the elementary step CCCHCO* + * → CHCC* + CO* on Ir(100) was studied in rev-vdW-DF2 (remark: not checked against measurements), where its reaction energy (each species adsorbed separately) equals -0.34 eV.